Task: estimate the r²SCAN result for strontium selenogallate (space group Cccm).
Answer: density 4.73 g/cm³, energy above competing phases 6 meV/atom and cohesive energy 3.75 eV/atom

Q: What does r²SCAN give for AlEr<sub>2</sub>Ni<sub>2</sub> (space group Immm)?
A: The volume is 18.0 Å³/atom.

Q: What does r²SCAN give for Ti8Ru7Al15 (space group Imm2) (no spin)?
A: The density is 5.51 g/cm³, the cohesive energy is 5.18 eV/atom and the states at Fermi level is 0.579 per eV per atom.

Task: estimate the r²SCAN result for La<sub>2</sub>O<sub>4</sub>SeSi (001) (space group Pbcm).
Answer: surface energy 0.86 J/m2

Task: estimate the r²SCAN result for IKO<sub>6</sub>Ti (space group P312).
Answer: depth of the self-trapped hole's level 2.50 eV and hole self-trapping energy 0.854 eV

Task: estimate the r²SCAN result for C<sub>2</sub>TmW (103) (space group Pnma).
Answer: work function 3.60 eV

Q: What does r²SCAN give for B<sub>2</sub>Ir<sub>3</sub>Sm (11-21) (space group P6/mmm)?
A: The surface energy is 1.95 J/m2.

Q: What does vdW-DF-cx give for InSiTe<sub>3</sub> (space group P-31m)?
A: The net magnetic moment is 0.00 μB/atom.

Q: What does r2SCAN+rVV10 give for Ba2Ni5Ge4 (space group C2/m)?
A: The elongation of the equilibrium shape is 1.06, the flatness of the equilibrium shape is 1.61, the share of the equilibrium shape on its main form of face is 40 %, the mean surface energy of the equilibrium shape is 1.01 J/m², the formation energy of a 5 nm particle is -0.320 eV per atom and the sphericity of the equilibrium shape is 0.88.

Q: What does r2SCAN+rVV10 give for AgBr<sub>4</sub>Mn (11-1) (space group P2<sub>1</sub>/c)?
A: The adsorption energy of CO by the try's functional is -0.395 eV and the length of the adsorbed CO's bond is 1.123 Å.

Q: What does r²SCAN give for O<sub>5</sub>SSn (space group C2/c)?
A: The bulk modulus is 67 GPa.

Task: estimate the r²SCAN result for tetragonal Cu<sub>2</sub>GaBS<sub>4</sub>(100) (space group I-4, #82).
Answer: surface energy 1.00 J/m2

Q: What does r²SCAN give for Al<sub>5</sub>Ca (space group P6/mmm)?
A: The bulk modulus is 67 GPa.

Q: What does r²SCAN give for C<sub>2</sub>InNb<sub>4</sub> (space group Cmcm)?
A: The bulk modulus is 204 GPa.

Task: estimate the r²SCAN result for a dilute Cl solute in Zr2GaC (space group P63/mmc).
Answer: heat of solution of Cl on C's site -0.64 eV, heat of solution of Cl on C's site at saturation 2.39 eV and change of volume by one atom of Cl on C's site 6.3 Å³

Q: What does r2SCAN+rVV10 give for AsInS<sub>4</sub> (space group I-4)?
A: The energy of the cheapest swap of two unlike atoms is 1.91 eV.

Q: What does HSE06 give for SrLaH5 (space group I41md)?
A: The computed band gap is 2.02 eV.

Q: What does r2SCAN+rVV10 give for Sc2Rh6B (space group Fm-3m)?
A: The formation energy is -0.80 eV/atom.

Q: What does r²SCAN give for Ca3Si8P14 (space group P21/c)?
A: The shear modulus is 38 GPa and the Young's modulus is 93 GPa.

Task: estimate the r2SCAN+D4 result for Bi<sub>7</sub>Ge<sub>8</sub>Te<sub>20</sub>Y (space group P3m1).
Answer: formation energy -0.24 eV/atom

Task: estimate the r²SCAN result for tribarium silicate (112) (space group I4/mcm).
Answer: ionization energy 2.48 eV

Q: What does r2SCAN+rVV10 give for Hg<sub>2</sub>Nb<sub>2</sub>O<sub>7</sub> pyrochlore?
A: The bulk modulus is 172 GPa.

Q: What does r²SCAN give for C<sub>17</sub>V<sub>40</sub> (space group P-1) (no spin)?
A: The formation energy is -0.46 eV/atom.

Task: estimate the r²SCAN result for N<sub>4</sub>YZr<sub>3</sub> (space group R-3m).
Answer: computed band gap 0.00 eV